Simulation summary

Calculations on Mo(CO)₃(PH₃) → Mo(CO)₂(PH₃) + CO (gas phase) with r2SCAN-D4//ωB97X-D3(BJ) (remark: not checked against measurements) yield a bond cleavage energy at 0 K of 2.15 eV.
Calculations on the gas-phase dissociation RuMe3 → RuMe2 + CH3 with ωB97M-V//ωB97X-D3(BJ) (remark: not checked against measurements) yield a bond cleavage energy at 0 K of 2.40 eV.
Calculations on the vapor-phase elimination of atomic Br from CF₂BrI to give CF₂I with B2GP-PLYP-D3(BJ)//ωB97X-D3(BJ) (remark: not checked against measurements) yield a bond cleavage energy at 0 K of 2.61 eV.
Calculations on the gas-phase dissociation GaMe(NHtBu) → GaMe + NHtBu with r2SCAN-D4//ωB97X-D3(BJ) (remark: not checked against measurements) yield a bond cleavage energy at 0 K of 1.92 eV.
With B2GP-PLYP-D3(BJ)//ωB97X-D3(BJ), we obtain for the gas-phase dissociation GeF4(SMe2) → GeF3(SMe2) + F (remark: not checked against measurements) a bond cleavage energy at 0 K of 5.06 eV.
Calculations on the vapor-phase elimination of atomic I from CoI(CO) to give Co(CO) with r2SCAN-D4//ωB97X-D3(BJ) (remark: not checked against measurements) yield a bond cleavage energy at 0 K of 3.47 eV.
Calculations on the gas-phase dissociation phenol → C6H5O (SMILES Oc1[c]cccc1) + H with r2SCAN-D4//ωB97X-D3(BJ) (remark: not checked against measurements) yield a bond cleavage energy at 0 K of 4.57 eV.
Calculations on the gas-phase dissociation NClBr → NCl + Br with CCSD(T)//ωB97X-D3(BJ) (remark: not checked against measurements) yield a bond cleavage energy at 0 K of 1.40 eV.
Calculations on Ru(CO)₄(PF₃) → Ru(CO)₃(PF₃) + CO (gas phase) with ωB97M-V//ωB97X-D3(BJ) (remark: not checked against measurements) yield a bond cleavage energy at 0 K of 1.39 eV.
Calculations on the gas-phase dissociation InBr3(C2H4) → InBr3 + C2H4 with CCSD(T)//ωB97X-D3(BJ) (remark: not checked against measurements) yield a bond cleavage energy at 0 K of 0.50 eV.
Calculations on the gas-phase dissociation CuCl(OH2) → Cu(OH2) + Cl with PBE0-D3(BJ)//ωB97X-D3(BJ) (remark: not checked against measurements) yield a bond cleavage energy at 0 K of 4.60 eV.
Calculations on IrCl(CO)₂ → IrCl(CO) + CO (gas phase) with PBE0-D3(BJ)//ωB97X-D3(BJ) (remark: not checked against measurements; includes a large, rough spin-orbit shift) yield a bond cleavage energy at 0 K of 2.68 eV.